## Mg5Zn (110) (No. 123), 8.9 Å film
HSE06 results
calculated band gap: 0.0 eV

## AcOH (No. 166)
HSE06 results
calculated band gap: 4.4 eV

## FrKI2 (10-10) (No. 166), 12.0 Å film
HISS results
calculated band gap: 3.6 eV

## CsClF (110) (No. 139), 9.0 Å film
HISS results
calculated band gap: 5.9 eV